Formula; System; Theory; Remark; Result
H interstitial near the m-HfO2(001)/a-SiO2 interface; 6.3 Å from interface 1 in a-SiO2, bonded to 1 O for q = +1 and to 1 Si for q = -1; HSE06; one site in one model; "net spin moment (charge state +1) 0.00 μB; length of the H atom's shortest bond, to O (charge state +1) 0.973 Å; intrinsic atomic orbital (IAO) charge of the H atom (charge state +1) 0.46 e"
N dangling bond (backed by two Si) with added H near the interface of SiO2 on Si3N4 (model 2); 0.9 Å deep in a-Si3N4, measured from interface 2; HSE06; one site in one model; net spin moment (charge state 0) 0.00 μB
hydrogen interstitial near the heterointerface of an amorphous HfO2 film on amorphous In2O3; 0.5 Å from interface 2 in a-HfO2, bonded to 1 O for q = +1 and to 2 In for q = -1; HSE06; "one site in one model; its depth differs with its charge"; "net spin moment (charge state -1) 0.00 μB; length of the H atom's shortest bond, to In (charge state -1) 1.716 Å; intrinsic atomic orbital (IAO) charge of the H atom (charge state -1) -0.17 e"
Ga-site Fe with added H close to the a-Al2O3/a-InGaZnO4 interface; 2.3 Å deep in a-InGaZnO4, measured from interface 1; HSE06; one site in one model; "net spin moment (charge state 0) 4 μB; largest Hirshfeld spin of one atom, on Fe (charge state 0) 3.59 μB"
near-interface Si dangling bond with three O back-bonds at SiO2/Si-strained Si0.5Ge0.5(001); 3.2 Å deep in a-SiO2, measured from interface 2; HSE06; one site in one model; "net spin moment (charge state -1) 0.00 μB; length of the Si atom's shortest bond, to O (charge state -1) 1.664 Å; intrinsic atomic orbital (IAO) charge of the Si atom (charge state -1) 1.26 e"
intralayer interstitial H_i in unsupported monolayer InSe; -; HSE06; such sites, shapes and spins missed their lab check; "net spin moment (charge +1) 0.0 μB; distance from the H atom to its nearest neighbour, In (charge +1) 1.90 Å; Bader charge of the H atom (charge +1) -0.44 e; net spin moment (charge 0) 1 μB; distance from the H atom to its nearest neighbour, In (charge 0) 1.92 Å; Bader charge of the H atom (charge 0) -0.38 e"
freestanding 2H-MoS2 (monolayer, 4% biaxial tensile strain) with one S interstitial inside the sheet; -; HSE06; "the same atoms are lower as another defect; the spin is unsure; may be a broken-symmetry spin state; such sites, shapes and spins missed their lab check"; net spin moment (charge -1) 1 μB
single Br atom on a pristine freestanding h-BN monolayer; saddle-point configuration for penetration; r2SCAN+rVV10; bonds of the sheet break open; net spin moment 1 μB
a C dangling bond (backed by three Si) with added SH near the interface of SiO2 on the polar faces of 4H-SiC; 0.9 Å into the 4H-SiC from interface 2, the C face, (000-1), of 4H-SiC against SiO2; HSE06; one site in one model; net spin moment (charge state +2) 0.00 μB
interstitial O near the interface of SiO2 on Si(001) under 1.5% biaxial compression; 0.1 Å deep in the Si from interface 1, bonds to 2 Si at charge 0 vs. 2 Si at charge -2; HSE06; one site in one model; "net spin moment (charge state 0) 0.00 μB; length of the O atom's shortest bond, to Si (charge state 0) 1.616 Å; intrinsic atomic orbital (IAO) charge of the O atom (charge state 0) -0.90 e"
V_O + N near the interface of a-Al2O3 on a-In3GaZn2O8; 0.6 Å deep in a-In3GaZn2O8, measured from interface 2; HSE06; one site in one model; "net spin moment (charge state +3) 2 μB; length of the N atom's shortest bond, to O (charge state +3) 1.219 Å; intrinsic atomic orbital (IAO) charge of the N atom (charge state +3) -0.18 e; largest Hirshfeld spin of one atom, on N (charge state +3) 0.96 μB"
Si_Mo in free-standing monolayer 2H-MoTe2; -; HSE06; "the spin is unsure; such sites, shapes and spins missed their lab check"; "net spin moment (charge +2) 2 μB; net spin moment (charge +1) 3 μB"
N dangling bond (backed by two Si) near the interface of Si3N4 on Si(111); 0.8 Å deep in a-Si3N4, measured from interface 1; HSE06; one site in one model; "net spin moment (charge state -1) 0.00 μB; length of the N atom's shortest bond, to Si (charge state -1) 1.647 Å; intrinsic atomic orbital (IAO) charge of the N atom (charge state -1) -1.17 e"
oxygen vacancy near the a-HfO2/a-In3GaZn2O8 interface; 4.3 Å from interface 2 in a-HfO2, coordinated by 3 Hf; HSE06; one site in one model; "net spin moment (charge state +2) 0.00 μB; shortest distance across the vacancy, Hf-Hf (charge state +2) 3.77 Å"
Hf on S's site in free-standing monolayer 2H-WS2; -; HSE06; such sites, shapes and spins missed their lab check; "net spin moment (charge +1) 1 μB; distance from the Hf atom to its nearest neighbour, S (charge +1) 2.64 Å; Bader charge of the Hf atom (charge +1) 1.45 e; net spin moment (charge 0) 0.0 μB; distance from the Hf atom to its nearest neighbour, W (charge 0) 2.71 Å; Bader charge of the Hf atom (charge 0) 1.38 e"
I_S in free-standing monolayer 1T-SnS2; -; HSE06; such sites, shapes and spins missed their lab check; "net spin moment (charge -1) 0.0 μB; distance from the I atom to its nearest neighbour, Sn (charge -1) 3.06 Å; Bader charge of the I atom (charge -1) -0.43 e"
vacant Si site near the interface between a pseudomorphic Si0.5Ge0.5 layer and its Si(001) substrate; Δz = 3.4 Å into Si from interface 1, site with coordination 4 (all Si); HSE06; one site in one model; "net spin moment (charge state +1) 1 μB; shortest distance across the vacancy, Si-Si (charge state +1) 3.08 Å; largest Hirshfeld spin of one atom, on Si (charge state +1) 0.45 μB"
V_O + N near the interface of a-HfO2 on a-InGa3Zn2O8; 0.7 Å deep in a-InGa3Zn2O8, measured from interface 1; HSE06; one site in one model; "net spin moment (charge state 0) 1 μB; length of the N atom's shortest bond, to Ga (charge state 0) 1.884 Å; intrinsic atomic orbital (IAO) charge of the N atom (charge state 0) -0.87 e; largest Hirshfeld spin of one atom, on N (charge state 0) 0.80 μB"
a Si dangling bond (backed by two Si and one O) near the interface of SiO2 on Si0.75Ge0.25(001) strained to Si; 0.8 Å into the Si0.75Ge0.25 from interface 2; HSE06; one site in one model; "net spin moment (charge state 0) 1 μB; length of the Si atom's shortest bond, to O (charge state 0) 1.634 Å; intrinsic atomic orbital (IAO) charge of the Si atom (charge state 0) 0.55 e; largest Hirshfeld spin of one atom, on Si (charge state 0) 0.53 μB"
Mo_Se adjacent to V_Se in the same Se plane, free-standing 2H-MoSe2 single layer; -; HSE06; "the spin is unsure; may be a broken-symmetry spin state; such sites, shapes and spins missed their lab check"; net spin moment (charge 0) 0.0 μB
indium vacancy after H addition in the near-interface region of Al2O3 (amorphous) on In2O3(001) (bixbyite); depth into In2O3 (bixbyite) from interface 1: 3.7 Å; HSE06; one site in one model; "net spin moment (charge state +2) 2 μB; length of the H atom's shortest bond, to O (charge state +2) 0.966 Å; intrinsic atomic orbital (IAO) charge of the H atom (charge state +2) 0.40 e; largest Hirshfeld spin of one atom, on O (charge state +2) 0.88 μB"
O vacancy close to the Si(001)/Si4O5N2 interface; 2.7 Å from interface 2 in a-Si4O5N2, coordinated by 2 Si; HSE06; one site in one model; "net spin moment (charge state +1) 1 μB; shortest distance across the vacancy, Si-Si (charge state +1) 4.31 Å; largest Hirshfeld spin of one atom, on Si (charge state +1) 0.68 μB"
F_S in free-standing monolayer GaS; -; HSE06; such sites, shapes and spins missed their lab check; "net spin moment (charge +1) 0.0 μB; distance from the F atom to its nearest neighbour, Ga (charge +1) 2.05 Å; Bader charge of the F atom (charge +1) -0.81 e; net spin moment (charge 0) 1 μB; distance from the F atom to its nearest neighbour, Ga (charge 0) 1.97 Å; Bader charge of the F atom (charge 0) -0.82 e"
Mo on W's site beside a vacancy of Se in free-standing monolayer 2H-WSe2; -; HSE06; such sites, shapes and spins missed their lab check; "net spin moment (charge 0) 0.0 μB; distance from the Mo atom to its nearest neighbour, Se (charge 0) 2.49 Å; Bader charge of the Mo atom (charge 0) 0.90 e; net spin moment (charge -1) 1 μB; distance from the Mo atom to its nearest neighbour, Se (charge -1) 2.50 Å; Bader charge of the Mo atom (charge -1) 0.92 e"
V_O + N near the interface of a-SiO2 on a-InGaZnO4; 1.3 Å deep in a-InGaZnO4, measured from interface 1; HSE06; "one site in one model; the passivant doesn't stay bonded at the defect"; "net spin moment (charge state +4) 1 μB; length of the N atom's shortest bond, to O (charge state +4) 1.125 Å; intrinsic atomic orbital (IAO) charge of the N atom (charge state +4) 0.17 e; largest Hirshfeld spin of one atom, on N (charge state +4) 0.46 μB"
an O vacancy near the interface of Al2O3 on 4H-SiC(0001); 5.4 Å into the amorphous Al2O3 from interface 1, the Si face, (0001), of 4H-SiC against Al2O3, at a site bonded to 3 Al; HSE06; one site in one model; "net spin moment (charge state +2) 0.00 μB; shortest distance across the vacancy, Al-Al (charge state +2) 3.29 Å"
O_Sn in free-standing monolayer SnO; -; HSE06; "the same atoms are lower as another defect; such sites, shapes and spins missed their lab check"; "net spin moment (charge +1) 1 μB; net spin moment (charge 0) 0.0 μB; net spin moment (charge -1) 1 μB; net spin moment (charge -2) 0.0 μB"
oxygen vacancy near the a-HfO2/a-InGaZn4O7 interface; layer: amorphous InGaZn4O7, distance from interface 1: 0.6 Å, bonded atoms: 1 Ga + 1 Hf + 1 Zn; HSE06; one site in one model; "net spin moment (charge state +1) 1 μB; shortest distance across the vacancy, Ga-Zn (charge state +1) 3.59 Å; largest Hirshfeld spin of one atom, on Ga (charge state +1) 0.41 μB"
V_O + H near the interface of a-Al2O3 on a-InGaZn4O7; 2.2 Å deep in a-InGaZn4O7, measured from interface 1; HSE06; "one site in one model; the passivant doesn't stay bonded at the defect"; "net spin moment (charge state +2) 1 μB; length of the H atom's shortest bond, to O (charge state +2) 0.978 Å; intrinsic atomic orbital (IAO) charge of the H atom (charge state +2) 0.35 e; largest Hirshfeld spin of one atom, on Zn (charge state +2) 0.18 μB"
Se monovacancy in a freestanding 1T-phase SnSe2 monolayer; -; HSE06; such sites, shapes and spins missed their lab check; "net spin moment (charge +2) 0.0 μB; net spin moment (charge +1) 1 μB; net spin moment (charge 0) 0.0 μB; net spin moment (charge -2) 0.0 μB"
C on Se's site in free-standing monolayer SnSe (puckered); -; HSE06; such sites, shapes and spins missed their lab check; "net spin moment (charge 0) 0.0 μB; distance from the C atom to its nearest neighbour, Se (charge 0) 1.97 Å; Bader charge of the C atom (charge 0) -1.31 e; net spin moment (charge -1) 1 μB; distance from the C atom to its nearest neighbour, Sn (charge -1) 2.18 Å; Bader charge of the C atom (charge -1) -1.50 e"
Ge on Ga's site in free-standing monolayer GaSe; -; HSE06; such sites, shapes and spins missed their lab check; "net spin moment (charge -1) 0.0 μB; distance from the Ge atom to its nearest neighbour, Se (charge -1) 2.53 Å; Bader charge of the Ge atom (charge -1) 0.50 e"